Q: What does r2SCAN+U give for Ni17O24 in P2/m, no. 10?
A: The bulk modulus is 124 GPa.

Q: What does r²SCAN give for Fe3Al4Si in P4/mmm, no. 123?
A: The bulk modulus is 150 GPa.